the gas-phase ion-pair formation e⁻ + Ag(CO) → Ag⁻ + CO⁺ + e⁻ / B2GP-PLYP-D3(BJ)//ωB97X-D3(BJ) (remark: not checked against measurements) / thermochemical threshold energy at 0 K 12.94 eV
reaction IrCl(CO)(g) + e⁻ → Ir(CO)⁺(g) + Cl⁻(g) + e⁻ / PBE0-D3(BJ)//ωB97X-D3(BJ) (remark: not checked against measurements) / thermochemical threshold energy at 0 K 8.55 eV
the gas-phase dissociative electron attachment e⁻ + WS2 → WS + S⁻ / B2GP-PLYP-D3(BJ)//ωB97X-D3(BJ) (remark: not checked against measurements; a ground state's spin is unsure; spin-contaminated) / thermochemical threshold energy at 0 K 3.35 eV
reaction AsOCl(g) + e⁻ → AsO⁺(g) + Cl⁻(g) + e⁻ / ωB97M-V//ωB97X-D3(BJ) (remark: not checked against measurements) / thermochemical threshold energy at 0 K 8.18 eV
the gas-phase ion-pair formation e⁻ + NbCl5(OH2) → NbCl4(OH2)⁺ + Cl⁻ + e⁻ / PBE0-D3(BJ)//ωB97X-D3(BJ) (remark: not checked against measurements) / thermochemical threshold energy at 0 K 6.80 eV
gas-phase dissociative electron attachment e⁻ + SiH3CH2SiH2Me → SiH2Me⁻ + CH2SiH3, parent molecule: 1,3-disilabutane / PBE0-D3(BJ)//ωB97X-D3(BJ) (remark: not checked against measurements) / thermochemical threshold energy at 0 K 2.65 eV
reaction IrBr(CO)3(g) + e⁻ → Ir(CO)3⁺(g) + Br⁻(g) + e⁻ / r2SCAN-D4//ωB97X-D3(BJ) (remark: not checked against measurements) / thermochemical threshold energy at 0 K 8.08 eV
gas-phase dissociative electron attachment e⁻ + HNMe2 → CH2NHMe + H⁻, parent molecule: dimethylamine / ωB97M-V//ωB97X-D3(BJ) (remark: not checked against measurements) / thermochemical threshold energy at 0 K 3.10 eV
the gas-phase ion-pair formation e⁻ + GeMe3(NEt2) → GeMe3⁻ + NEt2⁺ (rearranged) + e⁻ / PBE0-D3(BJ)//ωB97X-D3(BJ) (remark: not checked against measurements) / thermochemical threshold energy at 0 K 7.09 eV
gas-phase dissociative electron attachment e⁻ + AlH2(OSiMe3) → AlH(OSiMe3)⁻ + H / ωB97M-V//ωB97X-D3(BJ) (remark: not checked against measurements) / thermochemical threshold energy at 0 K 2.34 eV
gas-phase dissociative ionization e⁻ + HNEtMe → CH3NHCHCH3 + H⁺ + 2 e⁻, parent molecule: ethylmethylamine / PBE0-D3(BJ)//ωB97X-D3(BJ) / thermochemical threshold energy at 0 K 17.29 eV
gas-phase ion-pair formation e⁻ + Sn(NEtMe)3 → Sn(NEtMe)2⁻ + NEtMe⁺ (rearranged) + e⁻ / ωB97M-V//ωB97X-D3(BJ) (remark: not checked against measurements) / thermochemical threshold energy at 0 K 5.48 eV
the gas-phase dissociative ionization e⁻ + CFClBrI → CClBrI⁺ + F + 2 e⁻ / B2GP-PLYP-D3(BJ)//ωB97X-D3(BJ) (remark: this method's mean absolute error is over its lab check's limit) / thermochemical threshold energy at 0 K 11.94 eV
ionizing collision of an electron with a free Si3H8 molecule producing SiH(SiH3)2 + H⁺ + 2e / r2SCAN-D4//ωB97X-D3(BJ) (remark: not checked against measurements) / thermochemical threshold energy at 0 K 17.08 eV
gas-phase dissociative ionization e⁻ + InMe(NMe2)2 → In(NMe2)2 + CH3⁺ + 2 e⁻ / ωB97M-V//ωB97X-D3(BJ) (remark: not checked against measurements) / thermochemical threshold energy at 0 K 12.46 eV
gas-phase dissociative electron attachment e⁻ + SiH3(OtBu) → SiH2(OtBu)⁻ + H / PBE0-D3(BJ)//ωB97X-D3(BJ) (remark: not checked against measurements) / thermochemical threshold energy at 0 K 2.56 eV
dissociative electron ionisation of an isolated InCl3(AsH3) molecule into InCl3⁺, neutral AsH3 and 2 outgoing electrons / B2GP-PLYP-D3(BJ)//ωB97X-D3(BJ) (remark: not checked against measurements) / thermochemical threshold energy at 0 K 11.69 eV
the gas-phase dissociative electron attachment e⁻ + CrOBr → CrO⁻ + Br / PBE0-D3(BJ)//ωB97X-D3(BJ) (remark: not checked against measurements; a ground state's spin is unsure) / thermochemical threshold energy at 0 K 2.49 eV
gas-phase ion-pair formation e⁻ + V(NMe2) → V⁺ + NMe2⁻ + e⁻ / PBE0-D3(BJ)//ωB97X-D3(BJ) (remark: not checked against measurements) / thermochemical threshold energy at 0 K 9.27 eV
gas-phase ion-pair formation e⁻ + SiH3(SiMe3) → SiH2(SiMe3)⁺ + H⁻ + e⁻ / PBE0-D3(BJ)//ωB97X-D3(BJ) (remark: not checked against measurements) / thermochemical threshold energy at 0 K 10.11 eV
gas-phase ion-pair formation e⁻ + Ru(allyl)I(CO)2 → Ru(allyl)(CO)2⁺ + I⁻ + e⁻ / r2SCAN-D4//ωB97X-D3(BJ) (remark: not checked against measurements) / thermochemical threshold energy at 0 K 6.58 eV
the gas-phase dissociative ionization e⁻ + Ni(CO)3(PF3) → Ni(CO)2(PF3)⁺ + CO + 2 e⁻ / ωB97M-V//ωB97X-D3(BJ) (remark: not checked against measurements; far from the other functionals; the double hybrid and the other functionals disagree) / thermochemical threshold energy at 0 K 8.75 eV
the gas-phase dissociative ionization e⁻ + Hf(O)H → HfH⁺ + O + 2 e⁻ / r2SCAN-D4//ωB97X-D3(BJ) (remark: not checked against measurements) / thermochemical threshold energy at 0 K 14.87 eV
gas-phase dissociative electron attachment e⁻ + SiHMeCl → SiHMe⁻ + Cl / ωB97M-V//ωB97X-D3(BJ) (remark: not checked against measurements) / thermochemical threshold energy at 0 K 3.06 eV
gas-phase ion-pair formation e⁻ + SiMe3(iBu) → SiMe2(iBu)⁺ + CH3⁻ + e⁻ / B2GP-PLYP-D3(BJ)//ωB97X-D3(BJ) (remark: not checked against measurements) / thermochemical threshold energy at 0 K 9.79 eV
gas-phase dissociative ionization e⁻ + ScCl2(OMe) → ScCl(OMe) + Cl⁺ + 2 e⁻ / r2SCAN-D4//ωB97X-D3(BJ) (remark: not checked against measurements) / thermochemical threshold energy at 0 K 18.32 eV
reaction IrO2Cl(g) + e⁻ → IrO2⁺(g) + Cl⁻(g) + e⁻ / CCSD(T)//ωB97X-D3(BJ) (remark: not checked against measurements; some of this molecule's thresholds have a large triples correction) / thermochemical threshold energy at 0 K 10.25 eV
CHI2⁻ formation by electron attachment to gas-phase CH2I2 with loss of a neutral hydrogen atom / CCSD(T)//ωB97X-D3(BJ) (remark: not checked against measurements) / thermochemical threshold energy at 0 K 2.14 eV
gas-phase dissociative electron attachment e⁻ + Ni(NMe2) → Ni + NMe2⁻ / B2GP-PLYP-D3(BJ)//ωB97X-D3(BJ) (remark: not checked against measurements; the double hybrid and the other functionals disagree; spin-contaminated; an electronic state is unsure) / thermochemical threshold energy at 0 K 0.86 eV
the gas-phase dissociative ionization e⁻ + SiCl3(OCH2CF3) → SiCl3 + OCH2CF3⁺ (rearranged) + 2 e⁻ / B2GP-PLYP-D3(BJ)//ωB97X-D3(BJ) (remark: not checked against measurements) / thermochemical threshold energy at 0 K 12.82 eV
gas-phase negative ion formation via e⁻ + RhOF2 → RhOF + F⁻ / PBE0-D3(BJ)//ωB97X-D3(BJ) (remark: not checked against measurements) / thermochemical threshold energy at 0 K 0.09 eV
gas-phase ion-pair formation e⁻ + NC4H8 → C4H7N⁺ (SMILES C1=NCCC1) + H⁻ + e⁻, parent molecule: the neutral radical of the pyrrolidino ligand / r2SCAN-D4//ωB97X-D3(BJ) (remark: not checked against measurements) / thermochemical threshold energy at 0 K 9.68 eV